Computed values

Formula	Space group	Theory	Shear modulus μ [GPa]	Modulus of elasticity in tension [GPa]
hexagonal MgCaSbBr	P63mc, No. 186	r2SCAN+rVV10	17	45
GaAsO4	I41md	r2SCAN	115	292